We ran PBEsol ΔSCF on r2SCAN+rVV10 geometries on a surface Hf atom (bonded to 6 O, and to O of the adsorbate; 2.0 Å below the adsorbate-free surface's top heavy atom) beside intact adsorbed H2O on HfO2(-111) (monoclinic, hydroxylated, 2.3 terminal OH + 2.3 bridging OH + 2.3 H2O per nm²) (coverage = 0.76/nm2) (remark: its lab check passed, but had no case like this; less sure for a transition metal in a compound) and found that its XPS chemical shift of Hf 4f7/2 from the substrate component is 0.25 eV.